Relaxed structures from a DFT study of interstitial O near the interface of SiO2 on Si0.75Ge0.25(001) strained to Si

They can include metastable forms and reference structures, such as a clean host or a free molecule. Learned potentials proposed many of the starting structures, and made any amorphous part.

A periodic cell (Ge20H6O70Si113, charge -2), relaxed in r2SCAN:
209
Lattice="10.8886 0 0 0 10.8886 0 0.5327 0.1803 30.2467" pbc="T T T"
O 2.814 8.2 0.135
O 8.323 2.713 0.244
Si 1.653 7.114 0.598
Si 3.936 9.322 0.614
Si 1.273 1.277 0.716
Si 4.392 4.135 0.654
Si 9.136 9.107 0.739
Si 7.241 1.575 0.763
Si 9.434 3.777 0.85
Si 7.453 7.374 0.761
Si 2.795 5.421 1.848
Si 5.573 8.196 1.932
Si 2.821 0.028 1.964
Si 8.312 5.517 1.975
Si 0.088 8.204 1.964
Si 5.673 2.769 2.051
Si 8.278 10.847 2.086
Si 0.038 2.599 2.183
Si 4.212 1.39 3.315
Si 1.496 4.061 3.312
Si 4.194 6.766 3.255
Si 1.468 9.54 3.344
Si 6.993 4.133 3.401
Si 9.7 6.795 3.373
Si 6.847 9.538 3.398
Si 9.605 1.26 3.518
Si 2.868 2.741 4.693
Ge 5.511 5.417 4.737
Si 2.862 8.151 4.657
Si 8.287 8.167 4.699
Si 8.301 2.732 4.782
Ge 0.135 5.393 4.758
Ge 0.114 10.798 4.839
Ge 5.502 10.892 4.781
Ge 1.519 1.376 6.134
Ge 1.533 6.804 6.138
Ge 6.93 6.808 6.119
Si 4.153 9.476 6.134
Ge 6.927 1.377 6.181
Si 4.175 4.039 6.159
Si 9.658 4.034 6.173
Si 9.602 9.444 6.187
Si 11.012 2.693 7.545
Si 8.283 5.4 7.496
Si 10.989 8.117 7.534
Si 5.538 8.151 7.51
Si 2.837 10.848 7.514
Si 5.531 2.713 7.553
Si 2.857 5.402 7.552
Si 8.286 10.842 7.551
Si 4.179 1.319 8.88
Si 9.648 1.329 8.903
Si 1.491 4.024 8.906
Si 6.943 4.048 8.877
Si 9.617 6.749 8.87
Si 4.206 6.789 8.9
Si 1.475 9.49 8.865
Si 6.914 9.464 8.888
Si 2.833 8.161 10.241
Si 2.879 2.691 10.271
Si 8.292 2.698 10.253
Ge 10.931 5.345 10.258
Ge 5.589 5.406 10.283
Si 8.291 8.112 10.251
Ge 5.504 10.796 10.259
Ge 11.002 10.819 10.294
Ge 6.908 1.317 11.617
Ge 1.436 6.781 11.594
Ge 1.545 1.309 11.697
Si 4.225 4.038 11.665
Si 9.598 4 11.721
Ge 6.986 6.768 11.747
Si 4.158 9.45 11.707
Si 9.613 9.433 11.662
Si 2.848 5.445 12.93
Si 5.577 2.68 13.04
Si 11.015 2.668 13.029
Si 10.933 8.062 13.046
Si 8.238 10.786 12.977
Si 5.53 8.114 13.076
Si 2.874 10.808 13.144
Si 8.31 5.353 13.19
Si 9.624 1.24 14.277
Si 1.547 4.069 14.271
Si 4.161 6.721 14.382
Si 1.454 9.349 14.384
Si 6.898 9.479 14.408
Si 4.238 1.368 14.46
Si 6.894 3.968 14.497
Si 9.68 6.738 14.571
Si 3.208 3.128 15.639
Si 10.94 10.718 15.619
Si 8.429 2.632 15.739
Ge 4.996 4.884 15.67
Si 2.876 8.113 15.812
Si 8.178 8.107 15.81
Ge 0.403 5.418 15.859
Ge 5.664 10.952 15.861
O 1.128 0.855 16.325
Si 10.188 3.64 16.947
O 2.505 2.807 17.14
Si 9.424 9.63 17.055
Si 4.039 9.703 17.062
Si 7.395 1.119 17.2
Si 1.019 2.113 17.342
Si 2.044 6.533 17.373
Ge 6.815 7.213 17.601
H 3.063 10.666 17.64
O 8.434 10.815 17.634
Si 5.016 5.434 18.08
O 3.367 5.823 18.063
O 5.268 3.77 18.191
H 9.791 4.026 18.312
O 10.098 8.881 18.337
O 6.978 1.869 18.575
O 1.046 7 18.565
Si 5.378 8.766 18.678
O 0.635 1.438 18.783
Si 6.505 3.322 19.152
O 7.79 4.319 19.191
O 9.388 6.416 19.189
Si 10.52 7.541 19.179
Si 7.696 5.973 19.439
O 5.787 5.768 19.516
O 5.989 10.049 19.534
O 4.483 7.988 19.824
Si 11.041 1.319 20.317
O 5.961 3.053 20.649
O 9.43 1.284 20.651
O 10.94 8.117 20.657
O 0.71 10.775 20.876
O 0.733 2.64 21.023
Si 5.672 10.557 21.033
O 4.584 0.86 21.113
O 7.805 6.308 21.074
O 3.326 3.137 21.18
Si 4.555 7.865 21.428
Si 4.739 2.43 21.471
Si 10.884 9.465 21.529
O 7.059 0.265 21.609
O 1.633 5.067 21.676
Si 8.643 0.407 21.782
Si 1.867 3.448 21.815
O 9.319 9.826 21.793
O 3.045 7.439 21.866
O 5.065 9.338 21.929
O 5.508 6.811 22.195
Si 6.977 6.188 22.428
Si 2.356 6.182 22.599
O 6.917 4.643 22.949
O 5.144 2.623 23.038
O 0.71 9.208 22.961
O 8.832 1.074 23.254
O 1.703 2.905 23.33
O 3.501 5.342 23.392
O 1.333 6.753 23.714
O 7.648 7.036 23.662
Si 6.167 3.555 23.868
H 2.14 3.355 24.058
Si 0.636 8.139 24.158
O 10.005 7.803 24.525
Si 8.114 1.256 24.68
O 7.191 2.585 24.667
Si 3.926 5.178 24.924
O 5.318 4.377 24.986
Si 8.565 7.269 24.956
O 7.231 10.822 25.09
O 1.356 8.743 25.465
O 2.729 4.281 25.573
O 4.05 6.626 25.613
O 9.305 1.48 25.758
O 8.722 5.859 25.768
O 7.958 8.406 25.959
O 5.44 8.891 25.961
Si 6.895 9.615 26.129
H 2.826 10.699 26.11
O 0.734 2.734 26.4
Si 2.132 9.522 26.641
Si 4.539 7.737 26.676
Si 10.131 2.277 26.88
Si 2.006 3.618 26.85
O 9.333 3.65 27.238
Si 8.941 5.229 27.237
O 3.232 8.486 27.277
O 3.084 2.667 27.586
O 6.921 10.277 27.617
O 5.234 4.225 27.683
O 1.592 4.828 27.827
O 5.381 6.916 27.811
O 1.067 10.013 27.764
O 5.34 1.505 27.983
O 10.14 6.066 27.97
O 10.324 1.233 28.115
O 7.564 5.396 28.062
Si 4.533 2.876 28.264
Si 5.987 5.509 28.354
Si 6.136 0.284 28.708
Si 0.55 5.566 28.807
Si 10.997 10.803 28.797
O 9.898 9.768 29.404
O 1.358 6.772 29.514
O 5.101 10.218 29.518
H 7.709 7.322 29.571
O 7.205 0.973 29.694
O 4.391 3.156 29.853
O 10.913 4.48 29.872
H 2.334 2.403 29.977
O 5.748 5.404 29.962
O 0.939 0.358 30.106

A periodic cell (Ge20H6O70Si113, charge -2), relaxed in r2SCAN:
209
Lattice="10.8886 0 0 0 10.8886 0 0.5327 0.1803 30.2467" pbc="T T T"
O 2.815 8.198 0.139
O 8.324 2.71 0.239
Si 4.409 4.121 0.63
Si 1.658 7.104 0.592
Si 3.938 9.32 0.621
Si 1.283 1.288 0.711
Si 9.149 9.111 0.747
Si 7.247 1.565 0.758
Si 9.435 3.781 0.835
Si 7.458 7.383 0.762
Si 2.815 5.417 1.841
Si 5.58 8.206 1.94
Si 2.826 0.038 1.966
Si 5.683 2.772 2.05
Si 8.32 5.525 1.971
Si 0.1 8.204 1.967
Si 8.29 10.854 2.095
Si 0.041 2.609 2.176
Si 4.215 1.403 3.323
Si 1.5 4.073 3.314
Si 4.204 6.776 3.261
Si 1.473 9.553 3.348
Si 6.999 4.149 3.402
Si 9.703 6.807 3.378
Si 6.852 9.553 3.409
Si 9.611 1.279 3.524
Si 2.873 2.759 4.704
Ge 5.532 5.446 4.75
Si 2.872 8.17 4.662
Si 8.297 8.188 4.712
Si 8.31 2.756 4.789
Ge 0.144 5.412 4.766
Ge 0.125 10.821 4.847
Ge 5.51 10.914 4.795
Ge 1.54 6.833 6.144
Si 4.157 9.501 6.149
Ge 1.523 1.398 6.156
Ge 6.931 1.411 6.192
Si 4.184 4.071 6.158
Si 9.664 4.06 6.187
Ge 6.946 6.841 6.151
Si 9.609 9.475 6.199
Si 8.303 5.431 7.529
Si 5.547 8.194 7.538
Si 11.003 8.153 7.545
Si 2.847 10.875 7.542
Si 11.018 2.725 7.568
Si 5.538 2.757 7.561
Si 2.872 5.438 7.554
Si 8.294 10.883 7.562
Si 4.187 1.373 8.896
Si 9.642 1.37 8.931
Si 1.514 4.063 8.915
Si 6.941 4.088 8.903
Si 4.209 6.826 8.917
Si 9.65 6.788 8.898
Si 1.478 9.518 8.899
Si 6.917 9.531 8.915
Si 8.297 8.159 10.247
Si 2.882 2.731 10.299
Si 8.288 2.746 10.292
Ge 5.58 5.446 10.312
Ge 10.997 5.398 10.291
Si 2.855 8.2 10.279
Ge 5.526 10.899 10.302
Ge 11.004 10.865 10.32
Ge 1.541 1.361 11.727
Ge 6.897 1.419 11.725
Si 4.227 4.069 11.71
Si 9.633 4.056 11.714
Ge 1.518 6.795 11.678
Ge 6.981 6.837 11.74
Si 4.162 9.546 11.715
Si 9.602 9.475 11.671
Si 10.948 8.102 13.027
Si 8.23 10.826 13.016
Si 11.02 2.728 13.057
Si 2.906 5.433 13.069
Si 8.332 5.42 13.136
Si 5.554 8.232 13.057
Si 5.538 2.778 13.18
Si 2.891 10.896 13.184
Si 9.612 1.291 14.285
Si 1.561 4.047 14.39
Si 4.271 6.842 14.41
Si 1.446 9.4 14.354
Si 6.961 4.127 14.541
Si 9.658 6.806 14.524
Si 6.868 9.566 14.478
Si 4.163 1.477 14.603
Si 10.925 10.745 15.609
Si 8.362 2.645 15.736
Ge 11.135 5.416 15.814
Si 2.838 8.121 15.755
Si 8.266 8.228 15.814
Si 3.129 3.166 15.934
Ge 5.719 5.677 15.91
Ge 5.607 0.129 15.964
O 1.125 0.85 16.321
Si 10.102 3.618 16.945
Si 3.998 9.639 17.082
Si 9.431 9.751 17.096
Si 1.883 6.498 17.19
Si 7.338 1.221 17.308
Si 0.866 2.04 17.39
O 2.334 2.719 17.371
Ge 6.954 7.151 17.509
Si 4.452 4.647 17.561
O 8.404 10.896 17.666
O 5.063 3.09 17.799
O 3.028 5.518 17.799
H 3.04 10.513 17.817
H 9.731 3.981 18.323
O 10.029 8.958 18.409
O 1.123 7.191 18.456
Si 5.374 8.591 18.599
O 7.058 2.041 18.654
O 0.386 1.286 18.756
O 5.342 5.062 18.911
Si 6.221 3.532 19.007
O 7.702 4.386 19.142
O 9.607 6.406 19.195
Si 10.64 7.652 19.16
Si 8.021 5.956 19.341
O 5.987 9.869 19.471
O 4.654 7.661 19.748
Si 10.918 1.271 20.32
O 5.773 3.128 20.538
O 9.329 1.185 20.678
O 11.047 8.142 20.659
O 0.605 2.638 20.937
O 7.747 6.333 20.934
Si 5.642 10.437 20.949
O 0.691 10.803 20.946
O 4.614 0.787 21.007
O 3.2 2.952 21.237
Si 4.689 2.362 21.395
Si 4.552 7.716 21.351
O 1.582 5.002 21.614
Si 10.92 9.461 21.575
O 7.022 10.947 21.608
Si 8.59 0.279 21.801
Si 1.747 3.377 21.786
O 3.03 7.324 21.755
O 4.963 9.225 21.808
O 9.337 9.729 21.83
O 5.503 6.69 22.16
Si 6.998 6.116 22.341
Si 2.32 6.106 22.532
O 6.973 4.564 22.837
O 5.174 2.545 22.952
O 0.757 9.196 22.996
O 8.777 0.972 23.255
O 1.48 2.901 23.313
O 3.453 5.268 23.338
O 7.683 6.96 23.568
O 1.319 6.71 23.652
Si 6.181 3.503 23.769
H 1.989 3.299 24.025
Si 0.639 8.083 24.15
O 9.995 7.766 24.474
O 7.19 2.563 24.626
Si 8.091 1.223 24.681
O 5.334 4.358 24.869
Si 3.926 5.131 24.859
Si 8.556 7.223 24.893
O 7.194 10.813 25.124
O 4.059 6.584 25.547
O 1.333 8.632 25.494
O 2.754 4.234 25.552
O 9.303 1.464 25.735
O 8.716 5.827 25.728
O 7.925 8.361 25.879
O 5.418 8.862 25.949
Si 6.877 9.573 26.123
H 2.813 10.606 26.068
O 0.753 2.708 26.387
Si 4.533 7.679 26.637
Si 2.123 9.445 26.638
Si 2.031 3.587 26.837
Si 10.144 2.254 26.852
O 9.349 3.63 27.208
Si 8.961 5.21 27.201
O 3.226 8.407 27.267
O 3.111 2.634 27.572
O 5.284 4.173 27.643
O 6.926 10.202 27.629
O 1.622 4.796 27.82
O 5.389 6.859 27.758
O 1.077 9.972 27.763
O 10.176 6.048 27.91
O 5.368 1.463 27.963
O 7.596 5.386 28.044
O 10.336 1.205 28.085
Si 4.566 2.838 28.24
Si 6.013 5.469 28.319
Si 6.155 0.245 28.705
Si 0.568 5.55 28.78
Si 11.016 10.789 28.785
O 9.915 9.77 29.412
O 1.368 6.754 29.504
O 5.104 10.204 29.522
H 7.712 7.33 29.572
O 7.22 0.946 29.691
O 4.425 3.133 29.828
O 10.899 4.477 29.844
O 5.762 5.381 29.925
H 2.353 2.43 29.992
O 0.97 0.371 30.077

A periodic cell (Ge20H6O70Si113, charge -1, net moment 1 μB), relaxed in r2SCAN:
209
Lattice="10.8886 0 0 0 10.8886 0 0.5327 0.1803 30.2467" pbc="T T T"
O 2.824 8.184 0.143
O 8.343 2.696 0.243
Si 1.668 7.099 0.617
Si 3.942 9.303 0.636
Si 1.284 1.262 0.747
Si 4.404 4.12 0.686
Si 9.133 9.086 0.731
Si 7.256 1.57 0.782
Si 7.456 7.353 0.757
Si 9.46 3.752 0.854
Si 2.798 5.401 1.861
Si 5.575 8.169 1.935
Si 8.32 5.492 1.961
Si 0.08 8.183 1.96
Si 2.824 10.89 1.981
Si 5.68 2.747 2.069
Si 8.277 10.818 2.086
Si 0.042 2.576 2.202
Si 4.211 1.367 3.322
Si 1.496 4.039 3.322
Si 4.191 6.747 3.257
Si 1.46 9.51 3.343
Si 7.004 4.113 3.399
Si 9.692 6.773 3.364
Si 6.844 9.51 3.397
Si 9.595 1.232 3.519
Si 2.846 8.116 4.642
Si 2.858 2.708 4.689
Ge 0.109 5.356 4.75
Ge 5.497 5.378 4.723
Si 8.275 8.132 4.684
Si 8.286 2.699 4.77
Ge 0.094 10.758 4.832
Ge 5.483 10.848 4.776
Ge 1.501 1.339 6.121
Si 4.159 4.001 6.148
Ge 1.512 6.77 6.121
Ge 6.912 6.77 6.103
Si 4.127 9.43 6.123
Ge 6.907 1.342 6.166
Si 9.633 3.992 6.164
Si 9.579 9.404 6.175
Si 10.977 2.642 7.522
Si 5.496 2.66 7.535
Si 2.821 5.349 7.523
Si 8.241 5.341 7.475
Si 5.5 8.093 7.485
Si 10.954 8.068 7.512
Si 2.802 10.792 7.493
Si 8.25 10.792 7.527
Si 9.57 6.7 8.831
Si 1.434 9.44 8.845
Si 4.144 1.259 8.852
Si 9.606 1.282 8.874
Si 1.456 3.973 8.874
Si 6.901 3.99 8.86
Si 4.159 6.735 8.87
Si 6.879 9.402 8.851
Si 2.828 2.622 10.22
Si 8.239 2.629 10.227
Ge 10.865 5.277 10.212
Si 2.782 8.095 10.206
Si 8.247 8.053 10.205
Ge 5.449 10.706 10.224
Ge 5.523 5.339 10.253
Ge 10.934 10.755 10.266
Ge 1.359 6.725 11.539
Ge 6.873 1.204 11.575
Ge 1.484 1.26 11.644
Si 4.161 3.946 11.62
Si 9.549 9.36 11.637
Si 9.529 3.947 11.688
Ge 6.928 6.722 11.688
Si 4.103 9.362 11.683
Si 2.738 5.349 12.842
Si 5.514 2.546 12.958
Si 10.936 2.597 12.978
Si 10.864 7.997 13.014
Si 8.168 10.67 12.981
Si 8.222 5.309 13.131
Si 5.482 8.029 13.054
Si 2.786 10.727 13.07
Si 9.581 1.141 14.23
Si 1.427 4.024 14.231
Si 4.087 6.59 14.276
Si 1.382 9.296 14.344
Si 4.155 1.248 14.382
Si 6.858 3.843 14.388
Si 9.574 6.693 14.527
Si 6.799 9.403 14.454
Ge 4.86 4.621 15.425
Si 3.072 2.98 15.516
Si 8.389 2.556 15.644
Si 10.899 10.676 15.624
Si 2.856 8.033 15.67
Ge 11.123 5.37 15.812
Si 8.182 8.103 15.857
Ge 5.55 10.903 15.882
O 1.096 0.803 16.327
Si 10.108 3.55 16.913
Si 7.274 1.189 17.147
O 2.48 2.745 17.086
Si 3.998 9.528 17.061
Si 9.341 9.729 17.112
Si 1.848 6.563 17.159
Si 0.993 2.071 17.331
Si 4.609 5.322 17.585
O 5.452 6.685 17.605
H 2.983 10.415 17.696
O 8.306 10.896 17.679
O 3.023 5.643 17.851
Ge 7.086 7.464 17.932
H 9.647 3.886 18.276
O 6.817 2.157 18.399
O 1.113 7.342 18.389
O 9.895 8.97 18.473
O 5.141 4.246 18.675
O 0.645 1.431 18.794
Si 5.363 8.816 18.789
Si 6.448 3.489 19.243
Si 10.689 7.756 19.21
O 7.7 4.537 19.323
O 9.746 6.432 19.338
Si 8.171 6.081 19.588
O 5.658 10.228 19.579
O 4.801 7.79 19.957
Si 11.108 1.424 20.35
O 9.5 1.371 20.693
O 6.04 3.038 20.733
O 11.156 8.306 20.659
O 0.81 2.796 20.941
O 0.828 10.941 20.995
Si 5.665 10.619 21.142
O 3.41 3.22 21.244
O 7.956 6.388 21.173
O 4.622 0.921 21.428
O 7.151 0.235 21.486
Si 4.799 2.512 21.622
Si 4.71 7.849 21.564
Si 11.025 9.606 21.614
O 1.725 5.175 21.676
Si 8.703 0.463 21.798
Si 1.925 3.553 21.816
O 9.443 9.91 21.832
O 3.182 7.488 21.954
O 5.19 9.334 22.023
O 5.652 6.756 22.286
Si 7.149 6.226 22.564
Si 2.437 6.242 22.664
O 7.136 4.675 23.043
O 0.818 9.293 23.036
O 5.218 2.801 23.154
O 8.772 1.145 23.261
O 1.685 2.99 23.308
O 3.552 5.371 23.452
O 1.385 6.822 23.735
O 7.799 7.135 23.728
Si 6.292 3.664 23.993
H 2.151 3.367 24.062
Si 0.746 8.217 24.237
O 10.12 7.902 24.638
Si 8.133 1.276 24.738
O 7.238 2.631 24.794
O 5.455 4.571 25.041
Si 3.977 5.22 24.994
Si 8.686 7.341 25.062
O 7.248 10.838 25.112
O 1.525 8.805 25.502
O 2.834 4.228 25.592
O 3.995 6.67 25.68
O 9.366 1.455 25.763
O 8.804 5.902 25.808
O 8.041 8.464 26.037
O 5.506 8.859 25.96
Si 6.928 9.633 26.171
H 2.912 10.784 26.23
O 0.776 2.726 26.368
Si 4.582 7.754 26.731
Si 2.228 9.586 26.728
Si 10.185 2.272 26.886
Si 2.037 3.607 26.859
O 9.382 3.648 27.217
Si 8.975 5.221 27.271
O 3.328 8.557 27.366
O 3.074 2.651 27.636
O 6.923 10.295 27.645
O 5.215 4.215 27.701
O 1.587 4.841 27.782
O 5.426 6.899 27.828
O 1.104 10.023 27.802
O 5.333 1.498 27.999
O 7.57 5.344 28.045
O 10.144 6.06 28.035
O 10.373 1.243 28.127
Si 4.529 2.863 28.303
Si 6.003 5.479 28.376
Si 6.13 0.289 28.744
Si 0.577 5.545 28.829
Si 11.013 10.803 28.828
O 9.899 9.766 29.396
O 1.399 6.744 29.52
O 5.105 10.212 29.542
H 7.699 7.299 29.569
O 7.206 0.985 29.708
O 4.396 3.14 29.886
O 10.963 4.432 29.876
H 2.338 2.377 29.994
O 5.772 5.374 29.979
O 0.93 0.345 30.151

A periodic cell (Ge20H6O70Si113), relaxed in r2SCAN:
209
Lattice="10.8886 0 0 0 10.8886 0 0.5327 0.1803 30.2467" pbc="T T T"
O 2.82 8.199 0.15
O 8.329 2.711 0.249
Si 4.41 4.122 0.628
Si 1.66 7.104 0.59
Si 3.944 9.32 0.619
Si 1.285 1.285 0.708
Si 9.149 9.109 0.747
Si 7.251 1.565 0.755
Si 9.443 3.783 0.834
Si 7.46 7.381 0.762
Si 2.818 5.418 1.843
Si 5.585 8.206 1.942
Si 2.832 0.041 1.965
Si 5.686 2.773 2.049
Si 8.325 5.526 1.972
Si 0.103 8.206 1.967
Si 8.294 10.854 2.095
Si 0.049 2.612 2.176
Si 4.219 1.405 3.322
Si 1.506 4.073 3.317
Si 4.208 6.777 3.26
Si 1.479 9.556 3.345
Si 7.003 4.151 3.4
Si 9.707 6.808 3.378
Si 6.857 9.553 3.409
Si 9.617 1.282 3.52
Si 2.879 2.76 4.71
Ge 5.537 5.448 4.748
Si 2.878 8.173 4.659
Si 8.303 8.19 4.712
Si 8.316 2.758 4.786
Ge 0.147 5.412 4.762
Ge 0.131 10.825 4.842
Ge 5.514 10.914 4.79
Ge 1.543 6.832 6.136
Ge 6.951 6.842 6.149
Si 4.164 9.501 6.146
Ge 1.526 1.397 6.159
Ge 6.937 1.41 6.182
Si 4.191 4.076 6.159
Si 9.669 4.063 6.186
Si 9.618 9.479 6.193
Si 8.31 5.434 7.529
Si 5.554 8.196 7.539
Si 11.01 8.153 7.536
Si 2.852 10.87 7.539
Si 0.132 2.729 7.569
Si 5.548 2.755 7.553
Si 2.874 5.442 7.55
Si 8.301 10.885 7.553
Si 4.194 1.374 8.883
Si 9.643 1.371 8.927
Si 1.515 4.072 8.915
Si 6.946 4.086 8.899
Si 4.216 6.823 8.916
Si 9.655 6.798 8.893
Si 1.489 9.505 8.896
Si 6.93 9.534 8.911
Si 8.305 8.164 10.249
Si 2.892 2.734 10.283
Si 8.285 2.746 10.29
Ge 5.589 5.445 10.309
Ge 11.002 5.417 10.292
Si 2.859 8.182 10.284
Ge 5.538 10.908 10.289
Ge 11.003 10.851 10.299
Ge 1.543 1.356 11.687
Ge 6.894 1.423 11.73
Si 4.23 4.066 11.703
Si 9.615 4.083 11.697
Ge 1.518 6.796 11.707
Ge 6.987 6.834 11.735
Si 4.197 9.528 11.686
Si 9.61 9.482 11.672
Si 10.996 2.715 12.991
Si 10.955 8.126 13.05
Si 8.231 10.829 13.012
Si 2.927 5.42 13.085
Si 5.572 8.223 13.058
Si 2.89 10.863 13.121
Si 5.552 2.81 13.193
Si 8.325 5.433 13.154
Si 9.596 1.327 14.269
Si 1.503 4.034 14.349
Si 4.271 6.855 14.42
Si 1.471 9.425 14.375
Si 4.274 1.329 14.544
Si 9.676 6.809 14.533
Si 6.916 9.536 14.474
Si 6.957 4.155 14.59
Si 10.974 10.85 15.567
Si 2.53 2.386 15.709
Si 8.373 2.664 15.764
Ge 11.141 5.408 15.831
Si 2.842 8.124 15.772
Si 8.34 8.263 15.845
Ge 5.694 5.713 15.942
Ge 5.668 10.944 15.987
O 1.183 1.193 16.146
Si 10.046 3.701 17.035
Si 3.992 9.649 17.092
Si 9.519 9.825 17.131
Si 1.872 6.501 17.194
Si 7.357 1.226 17.308
O 2.353 2.77 17.332
Si 0.82 2.183 17.532
Ge 6.958 7.211 17.519
H 3.017 10.584 17.73
O 8.46 10.942 17.69
O 5.024 3.271 17.792
Si 4.516 4.842 17.779
O 2.993 5.447 17.754
H 9.703 4.08 18.409
O 10.122 9.01 18.413
O 1.124 7.16 18.473
O 6.989 2.055 18.617
Si 5.353 8.634 18.636
O 0.439 1.198 18.741
Si 6.217 3.542 19.043
O 7.681 4.411 19.082
O 5.343 5.148 19.131
O 9.572 6.463 19.161
Si 10.653 7.669 19.182
Si 7.998 5.98 19.358
O 5.994 9.896 19.481
O 4.611 7.698 19.748
Si 10.956 1.236 20.341
O 5.797 3.089 20.548
O 9.367 1.176 20.676
O 11.056 8.135 20.677
O 0.666 2.636 20.844
O 7.757 6.309 20.947
O 4.614 0.779 21.03
Si 5.657 10.443 20.981
O 0.73 10.779 20.963
O 3.227 2.969 21.211
Si 4.698 2.353 21.425
Si 4.544 7.716 21.367
O 1.595 5.004 21.597
Si 10.941 9.448 21.614
O 7.048 10.961 21.596
Si 8.614 0.285 21.82
Si 1.77 3.382 21.763
O 3.025 7.326 21.765
O 4.991 9.217 21.818
O 9.359 9.734 21.837
O 5.504 6.673 22.129
Si 6.992 6.102 22.361
Si 2.322 6.099 22.546
O 6.965 4.548 22.834
O 5.175 2.539 22.971
O 0.776 9.18 23.025
O 8.792 0.99 23.259
O 1.469 2.867 23.263
O 3.458 5.258 23.336
O 7.66 6.953 23.579
O 1.313 6.69 23.658
Si 6.184 3.498 23.795
H 1.933 3.255 24.011
Si 0.632 8.057 24.177
O 9.977 7.748 24.441
O 7.196 2.557 24.637
Si 8.1 1.218 24.696
O 5.333 4.36 24.878
Si 3.918 5.125 24.868
Si 8.547 7.213 24.904
O 7.205 10.801 25.11
O 2.744 4.219 25.539
O 4.049 6.582 25.545
O 1.303 8.589 25.532
O 9.309 1.454 25.746
O 8.713 5.818 25.732
O 7.93 8.358 25.884
O 5.422 8.854 25.939
H 2.783 10.585 26.034
Si 6.878 9.569 26.122
O 0.751 2.704 26.385
Si 4.534 7.678 26.636
Si 2.114 9.432 26.646
Si 2.028 3.583 26.838
Si 10.146 2.251 26.865
O 9.349 3.626 27.218
Si 8.96 5.205 27.21
O 3.232 8.41 27.27
O 3.108 2.635 27.576
O 5.28 4.173 27.648
O 6.925 10.207 27.623
O 1.622 4.8 27.813
O 5.391 6.858 27.755
O 1.086 9.973 27.779
O 10.173 6.047 27.916
O 5.367 1.464 27.969
O 10.341 1.206 28.099
O 7.595 5.384 28.053
Si 4.563 2.838 28.244
Si 6.012 5.469 28.32
Si 6.157 0.247 28.703
Si 0.57 5.551 28.777
Si 11.018 10.787 28.794
O 9.913 9.766 29.417
O 1.372 6.754 29.507
O 5.113 10.203 29.527
H 7.711 7.325 29.574
O 7.224 0.944 29.693
O 4.421 3.132 29.835
O 10.91 4.48 29.849
O 5.758 5.386 29.93
H 2.349 2.421 29.981
O 0.96 0.361 30.1
